Simulation summary

tetragonal MgCu2O3 (#99), P = 6 GPa
functional: DFT-LDA
remark: doubtful
DOS near E_F (about ±0.4 eV): 0.334 states/eV per atom

trigonal ordered Ge0.5Si4.5C (#156)
functional: optB86b-vdW
DOS near E_F (about ±0.4 eV): 0.092 states/eV per atom

trigonal ZrSi5Ge6 (#156)
functional: DFT (PBEsol)
remark: doubtful
DOS near E_F (about ±0.4 eV): 0.263 states/eV per atom

tetragonal WVSi4 (#141)
functional: r2SCAN meta-GGA
DOS near E_F (about ±0.4 eV): 0.309 states/eV per atom

Sb3B5N8 (P3m1), on the lattice of Al3B5N8
functional: vdW-DF
DOS near E_F (about ±0.4 eV): 0.143 states/eV per atom

monoclinic W3ReO12 (#8), P = 5 GPa
functional: MS2
DOS near E_F (about ±0.4 eV): 0.115 states/eV per atom

cubic CaMgPt6O8 (#200), ε_biax = +2% in the (110) plane
functional: DFT (PBEsol)
remark: doubtful
DOS near E_F (about ±0.4 eV): 0.238 states/eV per atom

monoclinic CuCr2S2Te2 (#8), ε_biax = -1.5% in the (100) plane
functional: DFT (PBEsol)
DOS near E_F (about ±0.4 eV): 0.347 states/eV per atom
spin polarization around the Fermi energy: 36.41 %
largest atomic spin magnetic moment: 2.803 Bohr magnetons
strain-induced change in total energy: 3.408 meV/atom
average in-plane normal stress (+ tensile, − compressive): -1.798 GPa